DFT results

[vdW-DF3-opt2] YCo2Si2 in I4/mmm, (100) surface, thickness t = 3.8 Å: work function = 4.41 eV
[GGA-PBEsol] NbAgIn2 in P4/mmm, neutral In vacancy, 32-atom cell: density of states within about 0.4 eV of the Fermi level = 0.406 states/eV per atom
[BEEF-vdW] ordered GaP0.25As0.75 in P3m1, neutral P antisite on the Ga site (site 7 of 8), 48 atoms per supercell: net spin moment of the cell = 0.001 μB, largest spin moment on one atom = 0.000 μB
[PET-OMAD-S (machine-learned potential)] Sn4Cd5PbSe2Te8 in Amm2: formation energy = -0.30 eV per atom
[MACE-MPA-0 (machine-learned potential)] Ti12ZnSn3 in Im-3m: bulk modulus = 109 GPa
[r²SCAN] Heusler MgNi2Sb, substitutional Ge impurity at the Sb site, substituted fraction x = 1/8: density of states within about 0.4 eV of the Fermi level = 0.438 states/eV per atom
[r²SCAN] Ag3Cu in P4/nmm, (100) surface, thickness t = 7.1 Å: surface energy = 1.17 J/m²
[GGA-PBEsol] Hf2Ru in P4/mmm: volume = 18.1 Å³ per atom
[r²SCAN] Y2IrSi in Amm2: lattice constant a = 3.937 Å, lattice constant b = 4.200 Å, lattice constant c = 10.64 Å, density = 7.517 g/cm³, mean distance to the nearest neighbour = 2.722 Å, shortest distance between two atoms = 2.466 Å
[GGA-PBEsol] B5P3AsSb in R3m, substitutional Ge impurity at the P site (site 3 of 3), substituted fraction x = 1/12: calculated widest gap near the Fermi level = 0.397 eV, calculated gap between filled and empty levels = 0.000 eV
[LDA] MgZr3 in Pmmn: calculated band gap = 0.00 eV
[MS2] GaAl5P6 in P-4m2, Ge substituting for Al (site 3 of 3), 1 in 20: calculated widest gap near the Fermi level = 1.726 eV, calculated gap between filled and empty levels = 0.000 eV